formula & system & functional & remark & quadrupole coupling C_Q of ¹⁷O [MHz] & field-gradient asymmetry η \\
\hline
reduced-density amorphous InGaZnO$_{4}$ (ρ = 5.53 g cm⁻³) & O atom (bonded to 2 Ga and 1 Zn; 3.70 Å from the defect) at an O vacancy holding one H (charge +1; as H on metal; the missing O was bonded to 1 Ga and 3 Zn; nearest metals Ga at 1.9 Å, Zn at 2.1 Å, Zn at 2.7 Å, Zn at 3.3 Å and Zn at 3.4 Å) & r²SCAN & such values missed their lab check; a learned potential made the glass & 5.68 & 0.31 \\